Computed values

Calculations on AgGeSiP₃ (Cc) with the study of doping limits (r²SCAN, against HSE06's band edges) yield an EF − EV at the p-type doping limit of -0.26 eV.